First-principles data

Within LAK on r2SCAN geometries, AlN (P63mc) with S on 2.78% of the N sites (1.3×10²¹ cm⁻³) (periodic array of neutral dopants, at the undoped r2SCAN lattice, site symmetry m, no spin-orbit coupling) (remark: not checked against measurements) is found to have a CBM weight on S of 1.1 % and a conduction-band-edge spin splitting ΔEc (minority − majority) of -0.126 eV.